According to a collision-limit estimate on ωB97M(2)//PBE0-D3(BJ), the gas-phase reaction Ga(acnac)3 → Ga(acnac)2 + acnac (acnac: 4-methylamino-3-penten-2-onato) (remark: not checked against measurements; the program warned about an electronic state) has a log10 of an upper bound on the high-pressure rate constant in s⁻¹ at 200 °C of -22.6, a log10 of an upper bound on the high-pressure rate constant in s⁻¹ at 300 °C of -14.8 and a log10 of an upper bound on the high-pressure rate constant in s⁻¹ at 400 °C of -9.3.
At the a collision-limit estimate on ωB97M(2)//PBE0-D3(BJ) level, the gas-phase reaction YCl2(hmds) → YCl2 + hmds (hmds: bis(trimethylsilyl)amido) (remark: not checked against measurements) shows a log10 of an upper bound on the high-pressure rate constant in s⁻¹ at 200 °C of -34.0, a log10 of an upper bound on the high-pressure rate constant in s⁻¹ at 300 °C of -24.3 and a log10 of an upper bound on the high-pressure rate constant in s⁻¹ at 400 °C of -17.5.
According to a collision-limit estimate on ωB97M(2)//PBE0-D3(BJ), the gas-phase reaction AlF2 → AlF + F (remark: not checked against measurements) has a log10 of an upper bound on the high-pressure rate constant in s⁻¹ at 200 °C of -31.7, a log10 of an upper bound on the high-pressure rate constant in s⁻¹ at 300 °C of -23.4 and a log10 of an upper bound on the high-pressure rate constant in s⁻¹ at 400 °C of -17.6.
At the a collision-limit estimate on PBE0-D3(BJ) level, the gas-phase reaction BMe2(OiPr) → BMe2 + OiPr (remark: not checked against measurements) shows a log10 of an upper bound on the high-pressure rate constant in s⁻¹ at 200 °C of -40.9, a log10 of an upper bound on the high-pressure rate constant in s⁻¹ at 300 °C of -30.3 and a log10 of an upper bound on the high-pressure rate constant in s⁻¹ at 400 °C of -22.8.